First-principles data

[r²SCAN+rVV10] antifluorite Na2S in No. 225: computed energy gap = 3.06 eV
[HSE06 hybrid DFT] Y2SeS2 in Immm: computed energy gap = 2.75 eV
[r2SCAN meta-GGA] rhombohedral HfK2TeO6 in No. 146, without spin polarization: computed energy gap = 3.32 eV
[HSE06 hybrid DFT] monoclinic YO2H2Cl in No. 11: computed energy gap = 6.20 eV